Computed values

At the r2SCAN+rVV10 level, an interstitial Au atom in alpha-molybdenum(IV) telluride shows a closest gold–tellurium distance, charge state +1 of 2.52 Å, a closest gold–tellurium distance, charge state 0 of 2.81 Å and a closest gold–tellurium distance, charge state -1 of 2.81 Å.